Nb2GaC in R3m was studied in r²SCAN, where its average Bader volume of Nb equals 13.9 Å³, its average Bader volume of Ga equals 19.0 Å³ and its average Bader volume of C equals 10.9 Å³.
SrLa2Si6 in P6/mmm was studied in r²SCAN, where its average Bader volume of Sr equals 18.4 Å³, its average Bader volume of La equals 23.0 Å³ and its average Bader volume of Si equals 22.3 Å³.
Sc4Nb2In3N3 in C2/c was studied in r²SCAN, where its average Bader volume of Sc equals 10.6 Å³, its average Bader volume of Nb equals 16.3 Å³, its average Bader volume of In equals 27.9 Å³ and its average Bader volume of N equals 12.8 Å³.
Cs₃NaIn₂Br₆ in C2/m was studied in r2SCAN+rVV10, where its average Bader volume of Cs equals 39.7 Å³, its average Bader volume of Na equals 10.6 Å³, its average Bader volume of In equals 32.9 Å³ and its average Bader volume of Br equals 44.2 Å³.
Within r²SCAN, Li₃HoEr₂Se₆ in C2/m is found to have an average Bader volume of Li of 4.1 Å³, an average Bader volume of Ho of 15.7 Å³, an average Bader volume of Er of 15.3 Å³ and an average Bader volume of Se of 35.7 Å³.
Within r2SCAN+rVV10, Y₆BiSe₅ in C2/m is found to have an average Bader volume of Y of 16.4 Å³, an average Bader volume of Bi of 40.6 Å³ and an average Bader volume of Se of 32.0 Å³.
Within r²SCAN, ScZnInGa in Pmmm is found to have an average Bader volume of Sc of 11.8 Å³, an average Bader volume of Zn of 18.1 Å³, an average Bader volume of In of 22.6 Å³ and an average Bader volume of Ga of 21.0 Å³.
Fr₂KZrOF₅ in I4mm was studied in r²SCAN, where its average Bader volume of Fr equals 38.7 Å³, its average Bader volume of K equals 18.8 Å³, its average Bader volume of Zr equals 10.2 Å³, its average Bader volume of O equals 18.6 Å³ and its average Bader volume of F equals 16.3 Å³.
Sc2AlGe2 in C2/m was studied in r²SCAN, where its average Bader volume of Sc equals 12.3 Å³, its average Bader volume of Al equals 12.4 Å³ and its average Bader volume of Ge equals 27.6 Å³.
Within r2SCAN+U, BiMg₂MnO₆ in Cmcm is found to have an average Bader volume of Bi of 21.2 Å³, an average Bader volume of Mg of 5.0 Å³, an average Bader volume of Mn of 7.5 Å³ and an average Bader volume of O of 15.3 Å³.
LaYRh₂In₄ in Amm2 was studied in r²SCAN, where its average Bader volume of La equals 22.6 Å³, its average Bader volume of Y equals 17.1 Å³, its average Bader volume of Rh equals 23.3 Å³ and its average Bader volume of In equals 23.4 Å³.
Ta₂IrPd₆ in C2/m was studied in r²SCAN, where its average Bader volume of Ta equals 12.8 Å³, its average Bader volume of Ir equals 17.4 Å³ and its average Bader volume of Pd equals 15.7 Å³.